Li3SSbTe3 [R3m]; PBEsol; density ρ: 3.502 g cm⁻³; mean nearest-neighbour distance: 2.514 Å; length of lattice vector a: 8.608 Å; c lattice constant: 12.36 Å; mean radius of the first coordination shell around the antimony site: 2.376 Å